First-principles data

| formula | method | energy relative to the P1 structure [meV/atom] |
|---|---|---|
| zincblende AlSb | PET-MAD-S 1.6 (machine-learned potential) | -383.3 |